Calculated properties

The reaction Si-C + HCl → Si-Cl + H-C of one molecule with one Si-C bond in amorphous silicon oxycarbide with 9% C and no H (modelled as Si42C10O64) (at one 1.97 Å bond picked for a low transition state, with the attacked Si bonded to 2 O and 2 C, and the leaving C to 4 Si at angles of 84°, 104° and 129° to the bond) was studied in r2SCAN+rVV10 (remark: not checked against measurements; the glass is a bond-switching model), where its energy of the molecular precursor state relative to the gas-phase molecule plus the empty glass equals -0.34 eV. The reaction Ge-Ge + H2 → Ge-H + H-Ge of one molecule with one Ge-Ge bond in a-GeSe (at one 2.52 Å bond picked as typical, with the attacked Ge bonded to 4 Ge, and the leaving Ge to 2 Se and 2 Ge at angles of 85°, 114° and 120° to the bond) was studied in r2SCAN+rVV10 (remark: not checked against measurements; a learned potential made the glass), where its energy of the molecular precursor state relative to the gas-phase molecule plus the empty glass equals 0.16 eV. The reaction Sn-O + H2O → Sn-OH + H-O of one molecule with one Sn-O bond in a-ZnSnO3 (for one 2.15 Å Sn–O bond chosen for a low-energy transition state, attacked Sn bonded to 6 O, leaving O bonded to 2 Sn and 1 Zn at 102° and 103° to that bond) was studied in PBE0-D3(BJ) on r2SCAN+rVV10 geometries (remark: not checked against measurements; a learned potential made the glass; other bonds change too; the search is unsure in glasses with a metal), where its energy of the molecular precursor state relative to the gas-phase molecule plus the empty glass equals -0.46 eV. Within r2SCAN on r2SCAN+rVV10 geometries, the reaction Hf-O + HBr → Hf-Br + H-O of one molecule with one Hf-O bond in a-HfSiO4 (scissile bond 1.99 Å, one site picked for a low-lying TS, Hf reaction center bound to 5 O, departing O bound to 1 Si and 1 Hf at 109° from the scissile bond) (remark: not checked against measurements; a learned potential made the glass; the search is unsure in glasses with a metal) is found to have an energy of the molecular precursor state relative to the gas-phase molecule plus the empty glass of -0.13 eV. Within rev-vdW-DF2 on r2SCAN+rVV10 geometries, the reaction Si-O + HCl → Si-Cl + H-O of one molecule with one Si-O bond in amorphous SiOₓ with x = 1.75 (modelled as Si40O70) (at one 1.65 Å bond picked for a low transition state, with the attacked Si bonded to 3 O and 1 Si, and the leaving O to 2 Si at an angle of 135° to the bond) (remark: not checked against measurements; the glass is a bond-switching model) is found to have an energy of the molecular precursor state relative to the gas-phase molecule plus the empty glass of -0.23 eV. The reaction P-O + HBr → P-Br + H-O of one molecule with one P-O bond in PSG with a 1:8 P:Si atomic ratio (modeled as Si32P4O74) (one site chosen for a low-lying TS, d(P–O) = 1.6 Å, ∠P–O–P = 133°, 4 O on the attacked P, 2 P on the leaving O) was studied in rev-vdW-DF2 on r2SCAN+rVV10 geometries (remark: not checked against measurements; the glass is a bond-switching model), where its energy of the molecular precursor state relative to the gas-phase molecule plus the empty glass equals 0.10 eV. Within r2SCAN on r2SCAN+rVV10 geometries, the reaction B-O + CH3OH → B-OCH3 + H-O of one molecule with one B-O bond in BPSG oxide with atomic ratios B/Si = 3/14 and P/Si = 2/14 (simulation cell Si28B6P4O75) (for cleavage of an individual 1.37 Å B–O bond chosen for a low-lying transition state, target B bearing 3 O, departing O shared by 1 B and 1 Si, bridging angle 125°) (remark: not checked against measurements; the glass is a bond-switching model) is found to have an energy of the molecular precursor state relative to the gas-phase molecule plus the empty glass of -0.31 eV. The reaction Hf-O + NH3 → Hf-NH2 + H-O of one molecule with one Hf-O bond in a-Hf2Si2O5N2 (attack on Hf (linked to 5 O, 2 N) with O leaving (linked to 1 Si, 2 Hf, at 87° and 108° to the breaking bond), for one representative linkage of 2.33 Å) was studied in r2SCAN on r2SCAN+rVV10 geometries (remark: not checked against measurements; a learned potential made the glass; other bonds change too; the search is unsure in glasses with a metal), where its energy of the molecular precursor state relative to the gas-phase molecule plus the empty glass equals 0.45 eV. Within r2SCAN+rVV10, the reaction Zn-O + H2 → Zn-H + H-O of one molecule with one Zn-O bond in a-InGaZnO4 (one Zn–O bond (2.05 Å, chosen for a low saddle-point energy), Zn under attack 4-fold coordinated by O, leaving O shared by 2 Ga and 2 Zn at 99°, 113° and 126° to the bond) (remark: not checked against measurements; a learned potential made the glass; the search is unsure in glasses with a metal) is found to have an energy of the molecular precursor state relative to the gas-phase molecule plus the empty glass of -0.11 eV. Within PBE0-D3(BJ) on r2SCAN+rVV10 geometries, the reaction Ca-O + HF → Ca-F + H-O of one molecule with one Ca-O bond in a-CaMgSi2O6 (at one typical 2.43 Å bond of the attacked CaO7 unit, leaving-group O attached to 1 Si and 3 Ca, its other bonds at 105°, 110° and 117° to this one) (remark: not checked against measurements; a learned potential made the glass; other bonds change too; the search is unsure in glasses with a metal) is found to have an energy of the molecular precursor state relative to the gas-phase molecule plus the empty glass of -0.58 eV. Within rev-vdW-DF2 on r2SCAN+rVV10 geometries, the reaction C=C + NH3 → C(NH2)-CH of one molecule with one C=C bond in amorphous C96H54 (a-C:H, [H] = 36 at.%) (representative 1.32 Å C=C bond, attacked C with 3 C neighbours, partner C with 3 C neighbours at 116° and 126° to the double bond) (remark: not checked against measurements; the glass is a bond-switching model) is found to have an energy of the molecular precursor state relative to the gas-phase molecule plus the empty glass of -0.39 eV. Within r2SCAN on r2SCAN+rVV10 geometries, the reaction Si-N + HBr → Si-Br + H-N of one molecule with one Si-N bond in hydrogenated silicon-rich silicon nitride (SRN, a-SiN:H, H atomic fraction 13%) represented by Si52N56H16 (one representative 1.75 Å bond, attacked Si coordinated by 1 H and 3 N, leaving N by 3 Si at 108° and 133° to that bond) (remark: not checked against measurements; the glass is a bond-switching model) is found to have an energy of the molecular precursor state relative to the gas-phase molecule plus the empty glass of 2.18 eV. Within r2SCAN+rVV10, the reaction Si-Si + HCl → Si-Cl + H-Si of one molecule with one Si-Si bond in hydrogenated amorphous silicon, with 10% H (modelled as H12Si108) (at one 2.29 Å bond picked for a low transition state, with the attacked Si bonded to 4 Si, and the leaving Si to 4 Si at angles of 62°, 111° and 138° to the bond) (remark: not checked against measurements; a learned potential made the glass; some cells of the glass have a lower form) is found to have an energy of the molecular precursor state relative to the gas-phase molecule plus the empty glass of -0.17 eV. The reaction Ti-O + H2S → Ti-SH + H-O of one molecule with one Ti-O bond in a-TiO2 (one bond chosen for a low-lying TS, d(Ti–O) = 1.88 Å, ∠Ti–O–Ti = 94° and 131° from this bond, 6 O on the attacked Ti, 3 Ti on the leaving O) was studied in r2SCAN on r2SCAN+rVV10 geometries (remark: not checked against measurements; a learned potential made the glass; other bonds change too; the search is unsure in glasses with a metal; includes a lasting rearrangement of the glass), where its energy of the molecular precursor state relative to the gas-phase molecule plus the empty glass equals 0.72 eV. The reaction Si-O + H2 → Si-H + H-O of one molecule with one Si-O bond in densified SiO2 glass (representative scissile bond of 1.61 Å, attacked Si center 4-fold coordinated by O, departing O 2-fold by Si with a bond angle of 142°) was studied in r2SCAN on r2SCAN+rVV10 geometries (remark: not checked against measurements; the glass is a bond-switching model), where its energy of the molecular precursor state relative to the gas-phase molecule plus the empty glass equals 0.15 eV. Within r2SCAN on r2SCAN+rVV10 geometries, the reaction Si-O + HCl → Si-Cl + H-O of one molecule with one Si-O bond in a-Si4O5N2 (scission of a representative 1.64 Å bond, with 3 O and 1 N around the attacked silicon and 2 Si subtending 117° at the leaving oxygen) (remark: not checked against measurements; a learned potential made the glass) is found to have an energy of the molecular precursor state relative to the gas-phase molecule plus the empty glass of 1.18 eV.